Computed values

Ni(AsF6)2 (space group P-1) | r2SCAN+U+rVV10 | As quadrupolar coupling magnitude 26.6 MHz | highest ν_NQR(As) 13.4 MHz
HfRuGa (space group P-62m) | r2SCAN | Ga quadrupolar coupling magnitude 20.6 MHz | highest ν_NQR(Ga) 10.6 MHz
MnAsS (space group Pmn21) | r2SCAN | S quadrupolar coupling magnitude 20.0 MHz | highest ν_NQR(S) 10.1 MHz
CaMgIn4S8 (space group R3m) | r2SCAN | Mg quadrupolar coupling magnitude 0.672 MHz | highest ν_NQR(Mg) 0.202 MHz
RbCr3Se3 (space group P63/m) | r2SCAN | Cr quadrupolar coupling magnitude 10.1 MHz | highest ν_NQR(Cr) 5.60 MHz | Se-site Vzz -6.25 ×10²¹ V/m² | electric field gradient asymmetry η at the selenium nucleus 0.38
AlCrF6 (space group P-31c) | r2SCAN+U | Cr quadrupolar coupling magnitude 1.04 MHz | highest ν_NQR(Cr) 0.521 MHz | F-site Vzz 12.3 ×10²¹ V/m² | electric field gradient asymmetry η at the fluorine nucleus 0.29
ZrNbCu2Sn4 (space group P4mm) | r2SCAN | Nb quadrupolar coupling magnitude 43.1 MHz | highest ν_NQR(Nb) 7.18 MHz | Cu-site Vzz -0.36 ×10²¹ V/m² | electric field gradient asymmetry η at the copper nucleus 0.30 | Cu quadrupolar coupling magnitude 1.91 MHz | highest ν_NQR(Cu) 0.970 MHz
La2NiZn3Ge4 (space group P-4m2) | r2SCAN | Ni quadrupolar coupling magnitude 2.55 MHz | highest ν_NQR(Ni) 1.28 MHz
CaCuCrSe3 (space group P21/m) | r2SCAN | Cu quadrupolar coupling magnitude 5.36 MHz | highest ν_NQR(Cu) 2.97 MHz | Cr-site Vzz -1.41 ×10²¹ V/m² | electric field gradient asymmetry η at the chromium nucleus 0.67 | Cr quadrupolar coupling magnitude 5.13 MHz | highest ν_NQR(Cr) 2.75 MHz
LaPdGeSi (space group Cmcm) | r2SCAN | Pd quadrupolar coupling magnitude 18.6 MHz | highest ν_NQR(Pd) 5.48 MHz | Ge-site Vzz 8.27 ×10²¹ V/m² | electric field gradient asymmetry η at the germanium nucleus 0.55 | Ge quadrupolar coupling magnitude 39.2 MHz | highest ν_NQR(Ge) 6.37 MHz
HfNbBi (space group C2/m) | r2SCAN | Nb quadrupolar coupling magnitude 48.1 MHz | highest ν_NQR(Nb) 7.54 MHz | Bi-site Vzz -32.0 ×10²¹ V/m² | electric field gradient asymmetry η at the bismuth nucleus 0.49 | Bi quadrupolar coupling magnitude 326 MHz | highest ν_NQR(Bi) 53.3 MHz
LaPtZnGe2 (space group P4/nmm) | r2SCAN | Zn quadrupolar coupling magnitude 10.3 MHz | highest ν_NQR(Zn) 3.10 MHz
C10H10Cl4OTi2 (space group P21/c) | r2SCAN+rVV10 | O quadrupolar coupling magnitude 2.11 MHz | highest ν_NQR(O) 0.606 MHz
Cs6Au2OCl2 (space group C2/m) | r2SCAN+rVV10 | Cl quadrupolar coupling magnitude 0.688 MHz | highest ν_NQR(Cl) 0.374 MHz
BaLa2MnS5 (space group I4/mcm) | r2SCAN | La quadrupolar coupling magnitude 19.3 MHz | highest ν_NQR(La) 4.12 MHz | Mn-site Vzz -3.51 ×10²¹ V/m² | electric field gradient asymmetry η at the manganese nucleus 0.00 | Mn quadrupolar coupling magnitude 28.0 MHz | highest ν_NQR(Mn) 8.41 MHz
Ag2ZnAl (space group Imm2) | r2SCAN | Al quadrupolar coupling magnitude 1.60 MHz | highest ν_NQR(Al) 0.478 MHz
Gd2GeB2O8 (space group Pbcn) | r2SCAN | Ge quadrupolar coupling magnitude 27.2 MHz | highest ν_NQR(Ge) 4.49 MHz | B-site Vzz -0.58 ×10²¹ V/m² | electric field gradient asymmetry η at the boron nucleus 0.35 | B quadrupolar coupling magnitude 0.573 MHz | highest ν_NQR(B) 0.293 MHz
CaPdIO6 (space group P-31c) | r2SCAN | I quadrupolar coupling magnitude 50.5 MHz | highest ν_NQR(I) 13.6 MHz | O-site Vzz -14.4 ×10²¹ V/m² | electric field gradient asymmetry η at the oxygen nucleus 0.68 | O quadrupolar coupling magnitude 8.90 MHz | highest ν_NQR(O) 2.48 MHz
V4MnRu (space group Cmmm) | r2SCAN | Ru quadrupolar coupling magnitude 25.7 MHz | highest ν_NQR(Ru) 7.69 MHz
BaPd2InSn (space group P4/nmm) | r2SCAN | In quadrupolar coupling magnitude 10.0 MHz | highest ν_NQR(In) 1.67 MHz | Sn-site Vzz -0.82 ×10²¹ V/m² | electric field gradient asymmetry η at the tin nucleus 0.00
V4Mo3Al (space group P4/mmm) | r2SCAN | Al quadrupolar coupling magnitude 0.568 MHz | highest ν_NQR(Al) 0.170 MHz
Ti2V2Co (space group I4/mmm) | r2SCAN | V quadrupolar coupling magnitude 4.11 MHz | highest ν_NQR(V) 0.881 MHz | Co-site Vzz -3.26 ×10²¹ V/m² | electric field gradient asymmetry η at the cobalt nucleus 0.00 | Co quadrupolar coupling magnitude 33.1 MHz | highest ν_NQR(Co) 7.09 MHz
CsRb2AsF6 (space group P21/c) | r2SCAN | Rb quadrupolar coupling magnitude 10.6 MHz | highest ν_NQR(Rb) 6.03 MHz | As-site Vzz 0.65 ×10²¹ V/m² | electric field gradient asymmetry η at the arsenic nucleus 0.41 | As quadrupolar coupling magnitude 4.86 MHz | highest ν_NQR(As) 2.50 MHz
RbKSiTe2S (space group C2/m) | r2SCAN+rVV10 | S quadrupolar coupling magnitude 22.0 MHz | highest ν_NQR(S) 11.4 MHz
Li2SrPuCl8 (space group P-1) | r2SCAN+U | Sr quadrupolar coupling magnitude 41.9 MHz | highest ν_NQR(Sr) 6.41 MHz
KHIF (space group Cm) | r2SCAN+rVV10 | H quadrupolar coupling magnitude 0.216 MHz | highest ν_NQR(H) 0.164 MHz | I-site Vzz 12.8 ×10²¹ V/m² | electric field gradient asymmetry η at the iodine nucleus 0.07 | I quadrupolar coupling magnitude 212 MHz | highest ν_NQR(I) 63.7 MHz
Zr3N2S (space group P63/mmc) | r2SCAN | S quadrupolar coupling magnitude 7.60 MHz | highest ν_NQR(S) 3.80 MHz
Ni2ZnGa (space group P4/mmm) | r2SCAN | Zn quadrupolar coupling magnitude 1.83 MHz | highest ν_NQR(Zn) 0.549 MHz | Ga-site Vzz -0.76 ×10²¹ V/m² | electric field gradient asymmetry η at the gallium nucleus 0.00 | Ga quadrupolar coupling magnitude 3.14 MHz | highest ν_NQR(Ga) 1.57 MHz
TiNiRhGe (space group I-4m2) | r2SCAN | Ge quadrupolar coupling magnitude 31.5 MHz | highest ν_NQR(Ge) 5.25 MHz
BaSrTcO4 (space group I4mm) | r2SCAN | Sr quadrupolar coupling magnitude 16.9 MHz | highest ν_NQR(Sr) 2.82 MHz | Tc-site Vzz -2.22 ×10²¹ V/m² | electric field gradient asymmetry η at the technetium nucleus 0.01 | Tc quadrupolar coupling magnitude 6.91 MHz | highest ν_NQR(Tc) 1.15 MHz
Hf2MoNi (space group P4/mmm) | r2SCAN | Mo quadrupolar coupling magnitude 3.86 MHz | highest ν_NQR(Mo) 1.16 MHz | Ni-site Vzz -3.06 ×10²¹ V/m² | electric field gradient asymmetry η at the nickel nucleus 0.00 | Ni quadrupolar coupling magnitude 12.0 MHz | highest ν_NQR(Ni) 5.99 MHz
LaScSi (space group I4/mmm) | r2SCAN | Sc quadrupolar coupling magnitude 10.3 MHz | highest ν_NQR(Sc) 2.20 MHz | Si-site Vzz -0.18 ×10²¹ V/m² | electric field gradient asymmetry η at the silicon nucleus 0.00